First-principles data

crystal, space group, system, theory, remark, result
orthorhombic hafnium dioxide (HfO2), Pca2_1, "complex of N at the O position and C at the O position, charge 0, spin 1/2, on the O site with 4 Hf at a mean 2.18 Å and the O site with 4 Hf at a mean 2.18 Å, about C1 symmetry, nucleus: C with 1 N at 1.45 Å and 4 Hf at 2.18 to 2.57 Å, part of the defect and with the most spin", PBEsol on HSE06 geometries, the electron may be partly the host's own, isotropic ¹³C hyperfine coupling constant 34.1 MHz; ¹³C anisotropic hyperfine parameter b (A∥ = a + 2b) 45.4 MHz; spin-up minus spin-down electron count in the atom's Voronoi cell 0.490 electrons
tetragonal Al3Ru2, I4/mmm, "Y at the Al position, lowest-energy inequivalent site", PBEsol on r2SCAN geometries, not checked against measurements, dissolution energy of Y with elemental bulk Y and Al as reference states 1.36 eV
amorphous oxide of Ga and Zn in the atomic ratio 1:1, -, "Ga atom (bonded to 6 O; to 5 O without the defect; 2.49 Å from the defect) at interstitial H (charge -1; as a hydroxyl; nearest metals Zn at 2.2 Å, Zn at 2.3 Å, Ga at 2.4 Å, Ga at 2.5 Å and Zn at 2.6 Å)", LAK on r2SCAN geometries, such values missed their lab check; a learned potential made the glass; metals trap two of the electrons; includes a lasting rearrangement of the glass, ⁷¹Ga NMR quadrupolar coupling parameter C_Q -17.9 MHz
Si2N2O, Cmc21, "interstitial Mo, in the lowest form on its migration path", DFT-PBEsol, a rival form or path lies close; not checked against measurements, relaxation volume in charge state +2 with the Fermi level at the valence band maximum -4.9 Å3; relaxation volume in charge state +2 with the Fermi level at the conduction band minimum 15.9 Å3
gaseous Co(MeCp)(CO)2, -, name: dicarbonyl(methylcyclopentadienyl)cobalt, binary-encounter-Bethe (BEB) theory on G0W0 levels//ωB97X-D3(BJ), not checked against measurements, peak total electron-impact ionisation cross-section 24.4 Å²; electron energy E_max at peak ionization cross section 86 eV
a single Si adatom on Pt(111), -, -, DFT-PBEsol, not checked against measurements, adatom binding energy relative to the free atom (negative = bound) -6.542 eV
aqueous [Ta(H3SiO4)2(OH)4]⁻, -, "octahedral, singlet, ligand bound by 2 O, protonated at O ×6; ligand, in any protonation state: silicate", B3LYP-D4/C-PCM with no outer waters, -, Ta–O bond distance to the ligand 2.003 angstrom; shortest Ta–OH bond length 1.959 angstrom; largest Ta–O(hydroxido) bond distance 2.032 angstrom
N_O near the a-HfO2/a-InGa3Zn2O8 interface, -, "d = 6.4 Å from interface 1 into a-InGa3Zn2O8, first shell 2 Ga / 1 In", TASK, one site in one model; the glass itself may hold the carrier; the same calculation in HSE06 missed its lab check, +1/0 CTL referenced to the VBM of amorphous InGa3Zn2O8 0.50 eV